Formula; System; Functional; Remark; E_form at the most stable site (q = -1, hydride only for q = -1) [eV]
interstitial H in amorphous In-Ga-Zn-O with an In:Ga:Zn atomic ratio of 5:1:6; Δμ = 0 relative to ½H₂, E_F = CBM, sample 5 with 162 atoms; HSE06 (relaxed in HSE06); "a learned potential made the glass; not checked against measurements"; 0.44